DFT results

compound; system; method; remark; result
free-standing (110) slab of tetragonal (P42/nmc) Hf₀.₅Zr₀.₅O₂ with 6 cation layers; indices defined for lattice constants 3.6, 3.6, 5.2 Å, hafnium and zirconium occupying alternate planes, double-sided adsorption with 2 HCl per side in a 26 Å² cell; r²SCAN+rVV10; "not checked against measurements; the bare film is only metastable; it may have no barrier to the lower form; only metastable"; integral adsorption energy per HCl, starting from the uncovered film (negative for exothermic uptake) -1.802 eV
a free-standing (011) film of 8 cation layers cut from polar orthorhombic (Pca21) ZrO2; polar axis c, with 1 × (O replaced by 2 Cl) on each face per 38 Å² cell, faces named by its polarization as cut; r²SCAN+rVV10; "not checked against measurements; the film left that phase as it relaxed, and what it became depends on the search; the bare film is only metastable"; reaction energy ΔE_r of the pristine film with HCl, releasing H₂O, per O replaced by 2 Cl (negative if favourable) -2.798 eV